BiSb2Te3 (space group P-3m1) by r2SCAN+rVV10 → phonon mean free path at 50% cumulative lattice thermal conductivity at 300 K (BTE, r2SCAN) 11.6 nm, four-phonon (4ph) share of scattering among the phonons responsible for heat transport at 300 K from the Peierls–Boltzmann equation in r2SCAN 11.8 %
monoclinic Gd2O3 by r2SCAN → phonon mean free path at 50% cumulative lattice thermal conductivity at 300 K (BTE, r2SCAN) 22.5 nm, four-phonon (4ph) share of scattering among the phonons responsible for heat transport at 300 K from the Peierls–Boltzmann equation in r2SCAN 14.6 %
CsGaP (space group Immm) by r2SCAN → phonon mean free path at 50% cumulative lattice thermal conductivity at 300 K (BTE, r2SCAN) 8.9 nm, four-phonon (4ph) share of scattering among the phonons responsible for heat transport at 300 K from the Peierls–Boltzmann equation in r2SCAN 18.8 %, r2SCAN isotope effect P = (κ_pure − κ_nat)/κ_nat on the lattice thermal conductivity at 300 K 0.6 %
SrGe4O9 (space group P321) by r2SCAN → phonon mean free path at 50% cumulative lattice thermal conductivity at 300 K (BTE, r2SCAN) 4.3 nm, four-phonon (4ph) share of scattering among the phonons responsible for heat transport at 300 K from the Peierls–Boltzmann equation in r2SCAN 13.2 %